Simulation summary

Lu2CoO4 (space group Pnma) / PBE+U / largest atomic spin magnetic moment 2.620 μ_B
CaSnZr2O6 (space group P4/mmm) / DFT-PBEsol / volume per atom 13.9 Å^3/atom
columbite titanium dioxide / hybrid DFT (HSE06) / calculated smallest valence-to-conduction band gap at the same k-point 4.122 eV [measured: TiO2 (anatase, I41/amd): smallest direct gap 3.5 eV]
Ga4B2N3P3 (space group P3m1), pressure: 6 GPa / rev-vdW-DF2 / length of lattice vector a 3.018 angstrom / c-axis length 18.98 angstrom / mass per unit volume 4.829 g cm⁻³ / mean nearest-neighbour (NN) spacing 1.953 angstrom / d_min(Ga–first shell) 1.891 angstrom / first-shell Ga bond distance (max.) 2.820 angstrom
SiGe (space group P-6m2), at 1.5 GPa / SevenNet-0 (machine-learned potential) / volume per atom 21.5 Å^3/atom
Ta3Nb3C2S4 (space group P-3m1) / DFT (r2SCAN) / mass per unit volume 9.353 g cm⁻³ / mean nearest-neighbour (NN) spacing 2.390 angstrom / length of lattice vector a 3.150 angstrom / c-axis length 20.12 angstrom / mean bond length between the S site and its 6 nearest neighbours 2.626 angstrom
LaScAl2O6 (space group P4/mmm) / r2SCAN+D3(BJ)-ATM / directional harmonic mean hole mass ⟨1/mh*⟩⁻¹ 0.855 mₑ
NbW2ZrSe8 (space group P3m1) / DFT (r2SCAN) / D(E) averaged from about 0.4 eV below to about 0.4 eV above EF 0.294 states/eV per atom